| Crystal | Symmetry | Method | Remark | Formation energy referenced to the Amm2 phases of In₃AlP₃As and In₃AlSb₃As [meV atom⁻¹] |
|---|---|---|---|---|
| Al1 As1 In3 P2 Sb1 | Ima2 | HSE | doubtful: it includes the strain energy of another functional's geometry | 39.23 |